Calculated properties

Compound  Symmetry  Theory  Result
TlLuTe₂  R-3m  hybrid DFT (HSE06)  computed Eg (direct) 2.06 eV; computed band gap with SOC 0.82 eV
TiNbVO₆  P2₁  hybrid DFT (HSE06)  computed Eg (direct) 2.34 eV